DFT (r2SCAN) run on pentatitanium trisilicide (P6_3/mcm, No. 193), Mn5Si3-type structure, in shear on (01-10) along [0001], other stresses relaxed finished: lowest Γ-point optical mode frequency at a shear strain of 21% (imaginary frequencies given as negative) = 2.78 THz
DFT (r2SCAN) run on rhodium silicide (P2_13, No. 198), B20 structure, in tension along [100], other stresses relaxed finished: lowest vibrational frequency of a small supercell strained 5% in tension (rigid translations removed, imaginary shown as negative) = 2.37 THz